{"compound": "Ti25Pd27Sn26", "space_group": "R3", "system": "neutral tin monovacancy (V_{Sn}), μ_Sn at the Sn-rich limit", "method": "r2SCAN meta-GGA", "defect formation energy [eV]": 3.2}